DFT (PBE) predicts that TaMo3As4 (P-6m2, no. 187) (ε_[0001] = +2%, uniaxial) has a density of states within about 0.2 eV of the Fermi level of 0.404 states/eV per atom, an energy relative to the unstrained cell of 5.074 meV/atom and a uniaxial stress, positive in tension of 4.905 GPa.

DFT-LDA gives GeSi3C3Sn (Pm, no. 6) (pressure: 2.5 GPa) a density of states within about 0.2 eV of the Fermi level of 0.103 states/eV per atom.

DFT-LDA predicts that WMoIrAg (Pmm2, no. 25) (ε_[100] = +1.6%, uniaxial) has a density of states within about 0.2 eV of the Fermi level of 0.682 states/eV per atom, a mean Fermi velocity of 3.930 10⁵ m/s, an energy relative to the unstrained cell of 4.553 meV/atom and a uniaxial stress, positive in tension of 6.452 GPa.

r2SCAN meta-GGA predicts that Sn5C4Ge (Imm2) has a density of states within about 0.2 eV of the Fermi level of 0.050 states/eV per atom.

PBE+D3(BJ) predicts that TaMoSe4 (P-6m2, no. 187) has a density of states within about 0.2 eV of the Fermi level of 0.441 states/eV per atom.

GFN1-xTB (tight binding) gives Si5CGe4 (R3m, no. 160) (+3% biaxial strain parallel to (0001), zero out-of-plane strain) a density of states within about 0.2 eV of the Fermi level of 0.056 states/eV per atom, an energy relative to the unstrained cell of 25.59 meV/atom and a mean in-plane stress, positive in tension of 6.043 GPa.

DFT (PBEsol) gives In2Al2N3P (Pmm2, no. 25) (under biaxial strain of +1.5% in the (001) plane) a density of states within about 0.2 eV of the Fermi level of 0.076 states/eV per atom, an energy relative to the unstrained cell of 2.748 meV/atom and a mean in-plane stress, positive in tension of 2.029 GPa.

rSCAN gives Z-phase NbCrN a density of states within about 0.2 eV of the Fermi level of 0.387 states/eV per atom.